Computed values

Calculations on an In atom (with a share of the trapped electrons; neighbours O at 2.11 and 2.26 Å; nearest metal Ga at 2.91 Å; 2.31 Å from the defect) at an O vacancy holding one H (charge -1; as H on metal; the missing O was bonded to 1 In, 1 Ga and 2 Zn; nearest metals Zn at 1.9 Å, Ga at 1.9 Å, In at 2.3 Å, Zn at 2.4 Å and Ga at 3.5 Å) in amorphous InGaZnO₄ with a low mass density of 5.53 g cm⁻³ with LAK on r²SCAN geometries (remark: such values missed their lab check, which had only other elements; a learned potential made the glass; it may ionize in a larger cell; metals trap two of the electrons, and in HSE06 such forms are almost never as stable as charge +1; the sign means little, as η is near 1) yield a QCC C_Q for In-115 of -427 MHz and a quadrupolar asymmetry parameter η_Q of 0.88.

Calculations on an In atom (bonded to 5 O; 3.86 Å from the defect) at an O vacancy (charge +2; the missing O was bonded to 1 In, 1 Ga and 2 Zn; nearest metals Zn at 2.3 Å, Zn at 2.3 Å, Ga at 2.9 Å, Ga at 3.2 Å and In at 3.7 Å) in amorphous oxide with a metal composition of In:Ga:Zn = 4:2:3 with HSE06 on r²SCAN geometries (remark: such values missed their lab check, which had only other elements; a learned potential made the glass; includes a lasting rearrangement of the glass) yield a QCC C_Q for In-115 of 261 MHz.

With r²SCAN, we obtain for an In atom (bonded to 5 O; 2.64 Å from the defect) at an O vacancy holding one H (charge -1; as H on metal; the missing O was bonded to 1 In, 1 Ga and 1 Zn; nearest metals In at 2.2 Å, In at 2.6 Å, Ga at 3.3 Å, Zn at 3.6 Å and Ga at 3.8 Å) in amorphous oxide with a metal composition of In:Ga:Zn = 2:1:1 (remark: such values missed their lab check, which had only other elements; a learned potential made the glass; it may ionize in a larger cell; metals trap two of the electrons, and in HSE06 such forms are almost never as stable as charge +1; includes a lasting rearrangement of the glass) a QCC C_Q for In-115 of -245 MHz and a quadrupolar asymmetry parameter η_Q of 0.56.

With LAK on r²SCAN geometries, we obtain for an In atom (bonded to 6 O; to 5 O without the defect; 2.95 Å from the defect) at interstitial H (charge +1; as a hydroxyl; nearest metals Zn at 2.4 Å, In at 2.5 Å, Ga at 2.6 Å, Ga at 2.9 Å and In at 2.9 Å) in amorphous oxide with a metal composition of In:Ga:Zn = 3:1:2 (remark: such values missed their lab check, which had only other elements; a learned potential made the glass; includes a lasting rearrangement of the glass) a QCC C_Q for In-115 of -341 MHz.